Calculated properties

Task: estimate the PBE+D2 result for TiSiC2 in P3m1, No. 156 (+1.5% (0001) biaxial strain, out-of-plane dimension fixed).
Answer: calculated Eg 1.10 eV

Q: What does PBEsol give for Nd2Se3 in P-3m1?
A: The electronic density of states near the Fermi level (within about 0.2 eV) is 3.453 states/eV per atom, the spin polarization P close to the Fermi level is 99.99 % and the highest spin moment of any atom is 2.953 μB.

Q: What does PBE give for La2Sb in I4/mmm, No. 139 (biaxial ε∥ = -2%, (001) plane)?
A: The strain component in the direction normal to (001) is 1.254 %.

Q: What does GW (G₀W₀@PBE) give for LiCl in P63/mmc, No. 194?
A: The calculated Eg is 8.89 eV.
As measured, LiCl (rock-salt, Fm-3m) has a band gap of 9.5 eV (approximate).